Simulation summary

a-SiCN:H (39 at.% H, Si36N22C28H54), reaction Si-CH3 + NH3 → Si-NH2 + CH4 of one molecule with one Si-CH3 bond, a single 1.86 Å bond, picked for its low TS energy, between the attacked Si (bound to 2 N, 2 C) and the leaving C (bound to 3 H, 1 Si, angles to the bond 110°, 111°, 112°) by rev-vdW-DF2 on r²SCAN+rVV10 geometries (remark: the same calculation in r2SCAN+rVV10 missed its lab check on reaction energies; the glass is a bond-switching model) -> energy of reaction (referenced to the free gas and pristine glass, with the byproduct desorbed to the gas phase, negative when favorable) -0.63 eV